DFT results

## cubic Ag₇Pd (Fm3̄m)
PET-OMAD-S (machine-learned potential) results
longitudinal sound velocity vl (polycrystalline): 4.059 km/s
polycrystalline transverse sound velocity: 1.962 km/s
elastic Debye temperature θD: 258.9 K

## LaScInN3 (Imm2), on the lattice of YScInN3
LDA results
calculated electronic band gap: 0.60 eV

## rhombohedral Ge₄Ni₂Pd (R3̄m)
MACE-MPA-0 (machine-learned potential) results
remark: without LO-TO splitting
highest Γ-point phonon frequency: 229 cm^-1

## MnWB4 (Immm)
HSE06 results
calculated electronic band gap: 0.00 eV

## tetragonal Al₃Rh₂Ti (P4/mmm)
PET-OMat-S (machine-learned potential) results
second-order elastic constant C44: 105.8 GPa
isotropic Poisson ratio (VRH): 0.260
longitudinal sound velocity vl (polycrystalline): 6.365 km/s
polycrystalline transverse sound velocity: 3.626 km/s
elastic Debye temperature θD: 492.1 K

## hexagonal N₂Ti₃Zn (P6₃/mmc)
PET-MAD-S 1.6 (machine-learned potential) results
remark: without LO-TO splitting
highest Γ-point phonon frequency: 574 cm^-1

## tetragonal Al₂SrTe₄ (I422)
PET-OMAD-S (machine-learned potential) results
ΔEf: -0.81 eV atom⁻¹

## tetragonal Hg₃Se₇Zn₄ (I4̄m2)
PBEsol results
VRH shear modulus G: 20.91 GPa
VRH-averaged elastic modulus E: 56.05 GPa
second-order elastic constant C11: 91.26 GPa
second-order elastic constant C12: 33.11 GPa
second-order elastic constant C13: 50.57 GPa
second-order elastic constant C33: 76.76 GPa

## ScAl4N5 (I4/m)
PET-MAD-S 1.6 (machine-learned potential) results
second-order elastic constant C44: 244.3 GPa
isotropic Poisson ratio (VRH): 0.176
longitudinal sound velocity vl (polycrystalline): 10.99 km/s
polycrystalline transverse sound velocity: 6.892 km/s
elastic Debye temperature θD: 1091 K

## orthorhombic IrMgZn (Imma)
PET-OMat-S (machine-learned potential) results
ΔEf: -0.35 eV atom⁻¹

## tetragonal AlLaMgPd₂ (I4̄m2)
PBEsol results
wavenumber of the lowest-lying optical phonon at the Brillouin zone centre (negative if imaginary): 85.60 cm^-1
phonon resistivity ρph perpendicular to c at T = 300 K: 18.81 uOhm cm
c-axis ρe-ph at 300 K: 33.80 uOhm cm
λ: 0.431
electronic MFP λe (T = 300 K): 6.204 nm

## Ag2CuSbTe4 (I-42m)
r2SCAN+rVV10 results
volume per atom: 30.7 Å3/atom

## orthorhombic Co₃Ga₂Ge (Cmmm)
PBEsol results
mean density of states in a window of roughly ±0.2 eV centred on EF: 0.486 states/eV per atom
spin polarization ratio near the Fermi energy: 37.29 %
VRH shear modulus G: 71.19 GPa
VRH-averaged elastic modulus E: 190.1 GPa
maximum atom-resolved spin moment: 0.536 μB
isotropic Poisson ratio (VRH): 0.335

## orthorhombic ordered NaIn₀.₅Ga₀.₅H₂ (Amm2)
r2SCAN results
mass density: 3.016 g/cm3
nearest-neighbor distance averaged over all atoms: 1.893 Å
lattice parameter a: 4.578 Å
unit-cell edge length b: 4.978 Å
c lattice constant: 11.34 Å
average Na-site bond length (6 nearest neighbors): 2.529 Å

## 1T-Te₂Ti, under uniaxial strain of +1.5% in the [11̄00] direction, other dimensions fixed
r2SCAN results
mean density of states in a window of roughly ±0.2 eV centred on EF: 0.426 states/eV per atom
mean carrier speed at the Fermi energy: 3.833 10⁵ m/s

## triclinic Ca₂O₇V₂ (P1̄), +2% equibiaxial strain in (001)
PBEsol results
strain energy: 5.256 meV per atom
average in-plane stress (tensile positive): 3.148 GPa